First-principles data

copper manganese gallium selenide Cu₂MnGaSe₄ (I-42m, #121), neutral antisite gallium on the copper sublattice (Ga_Cu), 32 atoms per supercell, pure elements as reference / DFT-PBEsol / defect formation enthalpy ΔH_f -0.78 eV
trilayer nickelate La₄Ni₃O₈, sulfur substitutional on nickel (S_Ni) (site 2 of 2), 1 out of 6 / DFT-PBEsol / DOS near E_F (about ±0.4 eV) 0.233 states/eV per atom / spin polarization near E_F -32.42 % / total spin magnetic moment of the cell 2.182 Bohr magnetons / largest local magnetic moment (spin contribution) 0.404 Bohr magnetons
InAl3Sb3As (P1) / hybrid DFT (HSE06) / direction-averaged hole mass m_h (harmonic mean) 0.195 m_0 / mixing enthalpy with respect to Cm InAl₃Sb₄ and Cm InAl₃As₄ 18.70 meV/atom
Mg₄Pd₂GaAl intermetallic (P-6m2, #187) / hybrid DFT (HSE06) (remark: doubtful) / DOS near E_F (about ±0.4 eV) 0.236 states/eV per atom
Cd₈Hg₂TeS₃Se₆ (Pm, #6) / DFT-PBEsol (remark: doubtful: the k-mesh, or the interpolation on it, may be too coarse) / lattice constant a 7.435 Å / b-axis lattice constant 4.283 Å
magnesium yttrium selenide MgY₂Se₃, (001) slab, thickness ≈ 9 Å, indices referred to the ordered cell, Dy substituted for the outermost Y / PBEsol+SOC / magnetic moment per atom 1.44 μB/atom
WC-type TaN, (11-20) face, slab thickness = 4.4 Å / DFT (r2SCAN) / surface energy σ 3.51 J/m²
strontium telluride SrTe₃ (P-42₁m, #113) / DFT-PBEsol / calculated energy band gap 0.57 eV
potassium rhodium phosphide KRh₂P₂ (I4/mmm, #139), (100) face, slab thickness = 3.9 Å / WC (remark: doubtful) / work function Φ 4.32 eV
hafnium titanium vanadium oxide HfTi₂VO₈ (Immm, #71), (001) face, slab thickness = 9.9 Å / hybrid DFT (HSE06) / calculated energy band gap 2.11 eV
VPd₃Au₁₂ intermetallic (P4/mmm, #123), neutral antisite vanadium on the gold sublattice (site 2 of 5), 32 atoms per supercell / r2SCAN+D3(BJ) / spin polarization near E_F 26.27 % / total spin magnetic moment of the cell 8.92 Bohr magnetons / largest local magnetic moment (spin contribution) 2.608 Bohr magnetons
Sr₅Ga₂Al₃Sn intermetallic (P-6m2, #187), neutral antisite gallium on the aluminum sublattice (Ga_Al), 33 atoms per supercell / hybrid DFT (HSE06) / DOS near E_F (about ±0.4 eV) 0.289 states/eV per atom
cobalt palladium silicide CoPd₃Si₄ (Pm, #6) / DFT (LDA) / DOS near E_F (about ±0.4 eV) 0.285 states/eV per atom
BaCu2S2 (I4/mmm), Sr substituting for Ba, 1 in 5 / DFT (r2SCAN) / lattice constant a 3.867 Å / length of lattice vector c 12.62 Å / ⟨d⟩ from the doped site to its 8 NNs 3.221 Å / per-atom volume change ΔV/V_0 -1.205 %
LaY2In3 (P4/mmm), Ge substituting for In (14-fold site), 1 in 12 / DFT-PBEsol / substitutional energy -0.03 eV
cesium rubidium chromium selenide CsRb₂Cr₃Se₆ (Cm, #8) / mBEEF / direction-averaged hole mass m_h (harmonic mean) 1.367 m_0 / largest local magnetic moment (spin contribution) 3.269 Bohr magnetons / mixing enthalpy with respect to R3m RbCrSe₂ and R3m CsCrSe₂ 3.773 meV/atom
ScHfAg intermetallic (Pnma, #62), (100) face, slab thickness = 9.5 Å / DFT (r2SCAN) / mean NN distance 2.949 Å / slab thickness between the outermost nuclei 7.961 Å / separation of the closest pair of atoms 2.886 Å
In₄SbSe₃ (I4/mmm, #139), neutral selenium vacancy (V_Se) (site 1 of 2), 32 atoms per supercell / DFT (r2SCAN) / DOS near E_F (about ±0.4 eV) 0.288 states/eV per atom
Zr₃In₂Al intermetallic (P4/mmm, #123) / WC / DOS near E_F (about ±0.4 eV) 0.715 states/eV per atom
potassium barium bismuth hydride K₂BaBiH (P2/m, #10), lanthanum substitutional on barium (La_Ba), 1 out of 6 / hybrid DFT (HSE06) / calculated maximum bandgap in the neighbourhood of the Fermi energy 0.866 eV / calculated energy of the lowest unoccupied state relative to the highest occupied state 0.000 eV
MnFePd3Ni3 (P4mm), neutral Fe-on-Ni antisite (next to 2 Fe, 2 Mn, 6 Ni and 2 Pd), 32-atom cell / DFT-PBEsol / DOS near E_F (about ±0.4 eV) 0.775 states/eV per atom / spin polarization near E_F -28.09 % / total spin magnetic moment of the cell 40.05 Bohr magnetons / largest local magnetic moment (spin contribution) 3.706 Bohr magnetons
γ-CuMoO4 (P-1) / DFT (LDA) (remark: doubtful) / calculated maximum bandgap in the neighbourhood of the Fermi energy 1.035 eV
Mg₄NiCu₂ intermetallic (R-3m, #166) / AM05 / DOS near E_F (about ±0.4 eV) 0.392 states/eV per atom
Sc3Ir2CoSn3 (P-62m), neutral Sn-on-Ir antisite, 27-atom cell / HSE12s (remark: doubtful) / DOS near E_F (about ±0.4 eV) 0.245 states/eV per atom